{"formula": "ordered Y₃Hf₀.₅Ti₀.₅O", "sg": "Pmma", "case": "2 + 2 superlattice", "xc": "PBEsol", "average distance d_avg from Ti to the 12 nearest atoms [Å]": 3.342}
{"formula": "intermetallic TiNbFe₃Pt₃", "sg": "Pmmm", "case": "2 + 2 superlattice", "xc": "PBEsol", "average distance d_avg from Ti to the 12 nearest atoms [Å]": 2.673}
{"formula": "intermetallic Zr₂Ti₂Ag", "sg": "Cmme", "case": "2 + 2 superlattice", "xc": "r²SCAN", "average distance d_avg from Ti to the 12 nearest atoms [Å]": 2.966}